An interstitial carbon atom (C_i) in rutile germanium oxide (space group P42/mnm) (minimum-energy geometry along the jump path) was studied in DFT (PBEsol) (remark: not checked against measurements), where its ΔV_rel (q = +2, EF = EV) equals 11.3 Å^3 and its ΔV_rel (q = +2, EF = EC) equals 27.8 Å^3.

Within r2SCAN+rVV10, the reaction MoO2Cl2 → MoOCl2* + O* at a full inhibitor layer of acetic acid (bound by AcOH → C2H3O* + O* + ½ H2; 3.9 per nm²) on bare Mo(110) slab (1.54 nm² periodic slab model) (remark: not checked against measurements; its electronic state is in doubt) is found to have an apparent barrier (transition state vs. separated reactants) of -2.05 eV, a barrier height measured from the adsorbed state of 0.09 eV and an ETS(inhibited) − ETS(uninhibited), each at its best site of 3.11 eV.

Within r2SCAN+rVV10, polar orthorhombic ZrO2 (space group 29) with cation-site Ca at 3.12% and compensating O vacancies on 1.56% of the O sublattice (biaxially strained (+2%) (111) film, single Zr31CaO63 SQS, coherent polarization reversal, O-crossing path through Pbcm (cation planes traversed)) is found to have a V‡ per cation site of 34.26 Å^3 and a calculated electronic band gap (at the transition state) of 3.9 eV.

Within optB88-vdW//rev-vdW-DF2, CH3NH2(a) → CH3(a) + NH2(a) on the rhodium (111) surface (remark: the same calculation in rev-vdW-DF2 missed its lab check) is found to have an activation energy (Ea) relative to the adsorbed reactant state of 2.05 eV and a transition-state energy referenced to the vapor-phase reactant of 0.69 eV.

Within RPBE//rev-vdW-DF2, the dissociation of adsorbed AlHI2 into adsorbed AlI2 and H on the Al/Ni-terminated NiAl(110) surface (remark: this method puts whole depositions too far uphill) is found to have a surface reaction energy ΔE, each adsorbate in its own cell of -0.14 eV.

Within ωB97M-V/SMD//B3LYP-D4, the second intermediate in the aqueous cleavage of the Si-O bond of Si(OH)2F-OSiH3 (a cluster model of SiO2) by water (helped by F⁻) (3 further explicit waters, etchant at 1 mol/L, associative path; at this point: adduct) is found to have a Wiberg index of the scissile Si–O bond to the leaving group of 0.54, an intrinsic atomic orbital (IAO) charge on the Si center of 1.91 e and a leaving-oxygen IAO charge of -1.02 e.

Within DFT (PBEsol), Lu5Tl3 (space group P63/mcm) (r2SCAN-relaxed structure) is found to have a ballistic-limit conductance per cross-sectional area, current crossing the (0001) plane of 0.263 ×10¹⁵ S/m², a ballistic-limit conductance per cross-sectional area, current crossing the (10-10) plane of 0.258 ×10¹⁵ S/m², a ballistic-limit conductance per cross-sectional area, current crossing the (11-20) plane of 0.264 ×10¹⁵ S/m² and a ballistic-limit conductance per cross-sectional area, current crossing the (10-11) plane of 0.273 ×10¹⁵ S/m².

The reaction Ga(CH3)3(g) → Ga(CH3)2* + CH3* (dissociative adsorption) at two bonded surface atoms (bare Si and bare Si) on otherwise H-terminated Si(110) (1.25 nm² simulation cell) was studied in HSE06-D3(BJ)//r2SCAN+rVV10 with a ωB97M-V cluster correction (remark: r2SCAN+rVV10 missed its lab check on barriers; the saddle may be that of another motion), where its ΔE‡ (from the adsorbed state) equals 0.00 eV, its apparent activation energy (TS relative to the separated reactants) equals -0.71 eV, its ΔE‡_rev (referenced to an intermediate) equals 2.20 eV and its overall reaction barrier, maximum energy rise from any state to a subsequent state equals 0.00 eV.

Within HISS, a-Ga2O3:H_i (simulation cell of 180 atoms, sample ID 1) (remark: a learned potential made the glass; the activation energy is too high, to judge by measurements) is found to have a long-range diffusion barrier relative to the most stable site, q = +1 of 1.70 eV.

Within DD-PBE0 on HSE06 geometries, the nitrogen-aluminum pair (N_i–Al_Ga) in gallium(III) nitride (GaN) (charge +2, spin 1/2, about C1 symmetry, nucleus: N with 1 N at 1.18 Å and 2 Ga at 2.06 to 2.12 Å, 1.18 Å from the atom with the most spin) is found to have an isotropic hyperfine parameter A_iso of ¹⁴N of 1.88 MHz, a ¹⁴N anisotropic hyperfine constant b (A∥ = a + 2b) of 16.6 MHz, a quadrupolar coupling constant CQ for nitrogen-14 of 4.30 MHz and a local spin population from Voronoi analysis of 0.270 electrons.

the reactant complex of the gas-phase oxidative addition Rh(C2H4)Cp + SiH2Cl2 → RhH(SiHCl2)(C2H4)Cp (spin multiplicity 1) was studied in ωB97X-D3(BJ), where its entropy relative to the separated reactants at 298 K and 1 bar equals -171.7 J/(mol K), its r_Rh–Cl (extra reactant–reactant bond) equals 2.41 angstrom, its Mayer bond order of the additional Rh–Cl bond between the two reactants equals 0.43 and its sum of Hirshfeld atomic charges Σq over the fragment from reactant 1 equals 0.06 e.

Within HSE06 on r2SCAN geometries, a Zn atom (bonded to 4 O; 3.01 Å from the defect) at an O vacancy holding one H (charge +1; as H on metal; the missing O was bonded to 2 In and 2 Zn; nearest metals Zn at 1.8 Å, In at 2.2 Å, In at 2.4 Å, Zn at 2.6 Å and Zn at 3.0 Å) in amorphous In-Zn oxide (In:Zn = 1:3) (remark: such values missed their lab check; a learned potential made the glass; the sign means little, as η is near 1) is found to have a ⁶⁷Zn NQCC (C_Q) of -15.1 MHz.

Within HSE06 ΔSCF on r2SCAN+rVV10 geometries, a C atom (bonded to 2 H, O and C) of intact adsorbed EtOH on hydroxylated (-111) surface of monoclinic ZrO2 with 4.5 bridging OH groups per nm² (surface coverage 0.75 nm⁻²) (remark: not checked against measurements; a bond of the surface opens) is found to have a core-level C 1s binding-energy shift (relative to C bonded to 2 H, O and C in gaseous EtOH) of -1.08 eV.

Within DFT (r2SCAN), the magnesium-aluminum pair (Mg_Si–Al_Si) in alpha-quartz silicon dioxide (charge -1, atom: Al with 4 O at 1.69 to 1.88 Å, part of the defect) is found to have a ground-state Bader charge of Al of 2.49 e.

Within optB88-vdW//rev-vdW-DF2, the reaction HCl* → Cl* + H* on Ir(111) precovered with 6.8 Cl per nm² (1.03 nm² cell) (remark: the same calculation in rev-vdW-DF2 missed its lab check on clean surfaces' barriers; any barrier to entering the layer is left out) is found to have a transition-state energy referenced to the vapor-phase reactant of -0.25 eV.

An O atom (neighbours Ga at 1.81 Å (which has 4 O), Zn at 1.97 Å (4 O), In at 2.15 Å (5 O); 2.81 Å from the defect) at an O vacancy (charge +1; the missing O was bonded to 2 In and 1 Ga; nearest metals Ga at 1.3 Å, In at 1.9 Å, In at 2.7 Å, Ga at 3.3 Å and Zn at 3.6 Å) in amorphous InGaZnO4 of low density (5.53 g/cm³) was studied in HSE06 on r2SCAN geometries (remark: a learned potential made the glass; this form is never the stable one in HSE06), where its spin-up minus spin-down s-electron count in the atomic PAW sphere equals 0.003 electrons and its spin-up minus spin-down p occupancy of the atom's PAW sphere equals 0.051 electrons.

Within r2SCAN+rVV10, the reaction Hf(NMe2)4 → C8H23HfN4* + H* (by C-H scission; Hf(NMe2)4 = tetrakis(dimethylamido)hafnium) at a full inhibitor layer of acetic acid (bound by AcOH → C2H3O2* + H*; 3.2 per nm²), less one molecule per cell, on bare C54-TiSi2(001) slab (1.57 nm² periodic slab model) (remark: the slab has a lower form) is found to have a length of the reacting C–H bond in the transition-state structure of 2.03 angstrom, a length of the reacting H–Ti bond in the transition-state structure of 1.85 angstrom and a length of the reacting C–Si bond in the transition-state structure of 3.39 angstrom.

a two-atom system of uncharged Cu and As in free space (spin-polarized (unrestricted), lowest state found) was studied in scalar-relativistic r2SCAN, where its S² expectation value at an internuclear distance of 0.25 Å equals 0.00, its S² expectation value at an internuclear distance of 0.3 Å equals 0.00, its S² expectation value at an internuclear distance of 0.35 Å equals 2.00, its S² expectation value at an internuclear distance of 0.4 Å equals 2.00, its S² expectation value at an internuclear distance of 0.45 Å equals 6.00 and its S² expectation value at an internuclear distance of 0.5 Å equals 0.00.

Within DFT (r2SCAN), an interstitial carbon atom (C_i) in monoclinic hafnium dioxide (total spin moment of 1 μB in the +1 charge state and 0 μB in the 0 charge state) (remark: the host also self-traps holes; such energies were too low in their lab check) is found to have a vertical photoluminescence energy for hole capture at charge 0 of 1.42 eV and a vertical optical transition energy for hole ionization at q = +1 of 4.31 eV.

Within rev-vdW-DF2, solid Cu2(iPr-amd)2 (molecular crystal in the C2/c structure, primitive cell of 4 formula units) is found to have a mean distance between bonded copper and nitrogen atoms of 1.879 angstrom, a mean bridged Cu-Cu distance of 2.419 Å, a minimum intermolecular C–H distance of 2.73 angstrom, a minimum intermolecular H–H distance of 2.21 angstrom, a minimum intermolecular C–C distance of 3.39 angstrom and a minimum intermolecular Cu–C distance of 3.66 angstrom.

single Y atom on freestanding 1T-SnS2 monolayer with two S vacancies at nearest sites on opposite faces (relaxed adsorption geometry) was studied in r2SCAN+rVV10 (remark: this method missed its lab check), where its magnitude of z relative to the sheet midplane equals 1.81 angstrom.

Within transition-state theory on optB88-vdW//r2SCAN+rVV10, MoF6 adsorbed on Cu2O(100) model of the Cu native oxide, with 5.6 bridging OH sites per nm² (1.43 nm² surface unit cell, gas-phase pressure of 10 Pa) (remark: not checked against measurements; a structure isn't fully relaxed; an electron probably moves on adsorption; the adsorbed molecule is an ion) is found to have a log10 of the equilibrium fractional coverage by the intact molecule at 250 °C, ignoring reactions of 0.0.

the gas-phase reaction Ti(NEtMe)4 + H2 → TiH(NEtMe)3 + HNEtMe was studied in ωB97M(2)//PBE0-D3(BJ) (remark: not checked against measurements), where its single-step enthalpy barrier at 298 K from separated reactants equals 116.1 kJ/mol.

the gas-phase dissociative ionization e⁻ + Si(nBu)Cl3 → SiCl3 + nBu⁺ (rearranged) + 2 e⁻ was studied in r2SCAN-D4//ωB97X-D3(BJ) (remark: not checked against measurements), where its minimum energy thermochemically required for the reaction at 0 K equals 10.65 eV.